Calculated properties

* dissociation of adsorbed SiF(CH3)2 into adsorbed Si(CH3)2 and F on Ir(111): r2SCAN+rVV10//rev-vdW-DF2 (remark: not checked against measurements) reaction energy at infinite separation of the adsorbed species 0.98 eV
* H2PO4⁻-mediated Si–N bond breaking in the Si(NH2)2F-NHSiH3 cluster model of silicon nitride in water, 3 additional explicit H₂O, etchant at 1 mol L⁻¹, associative reaction path: r2SCAN-D4/SMD//B3LYP-D4 (remark: this method missed its lab check; probably overstates the barrier, as another protonated group would leave first; rough, as its top isn't a saddle; ωB97M-V's Si-N barriers are far below those from measured etch rates) maximum Gibbs energy rise from the reactants or any minimum to a later transition state at 25 °C 49.0 kJ/mol, log10(k_Eyring/s⁻¹) per bond at 25 °C with 1 mol/L etchant 4.2
* Ge (Fd-3m), under (110)[001] shear, all other stress components relaxed: r2SCAN meta-GGA Cauchy shear stress τ under 21% shear deformation 11.7 GPa, Cauchy shear stress τ under 24.5% shear deformation 12.4 GPa, Cauchy shear stress τ under 28% shear deformation 12.7 GPa, Cauchy shear stress τ under 31.5% shear deformation 12.3 GPa
* gas-phase dissociation SiH2F(NsBu2) → SiH2F + NsBu2: PBE0-D3(BJ)//ωB97X-D3(BJ) (remark: not checked against measurements) bond dissociation energy at 0 K 3.96 eV